Computed values

Task: estimate the r²SCAN result for monoclinic KNpO2(NO3)3 (space group C2/c) (remark: without LO-TO splitting).
Answer: highest Γ-point phonon frequency 1571 cm^-1

Task: estimate the r²SCAN result for tetragonal PtS (space group P42/m) (remark: without LO-TO splitting).
Answer: highest Γ-point phonon frequency 443 cm^-1

Task: estimate the r²SCAN result for MgSnN2 (space group I-42d) (remark: without LO-TO splitting).
Answer: highest Γ-point phonon frequency 657 cm^-1

Task: estimate the r²SCAN result for monoclinic Cu2CdSiSe2S2 (space group C2) (remark: without LO-TO splitting).
Answer: highest Γ-point phonon frequency 484 cm^-1

Task: estimate the r²SCAN result for In3AlO6 (space group R-3) (remark: without LO-TO splitting).
Answer: highest Γ-point phonon frequency 689 cm^-1

Task: estimate the r²SCAN result for SrGeTeO6 (space group P312) (remark: without LO-TO splitting).
Answer: highest Γ-point phonon frequency 715 cm^-1

Task: estimate the r²SCAN result for triclinic Rb2Zn(H2P2O7)2·2H2O (space group P-1) (remark: without LO-TO splitting).
Answer: highest Γ-point phonon frequency 3460 cm^-1

Task: estimate the r²SCAN result for orthorhombic Zn2OF2 (space group Ibam) (remark: has imaginary modes; without LO-TO splitting).
Answer: highest Γ-point phonon frequency 685 cm^-1

Task: estimate the r²SCAN result for monoclinic Ca2MgMnSe4 (space group P2/m) (remark: without LO-TO splitting).
Answer: highest Γ-point phonon frequency 274 cm^-1

Task: estimate the r²SCAN result for 211 MAX phase V2AlC (remark: without LO-TO splitting).
Answer: highest Γ-point phonon frequency 700 cm^-1

Q: What does r2SCAN+U give for monoclinic Cr(SeO3)2 (space group P21/c) (remark: without LO-TO splitting)?
A: The highest Γ-point phonon frequency is 827 cm^-1.

Task: estimate the r2SCAN+rVV10 result for orthorhombic K2PdAs2 (space group Cmcm) (remark: without LO-TO splitting).
Answer: highest Γ-point phonon frequency 287 cm^-1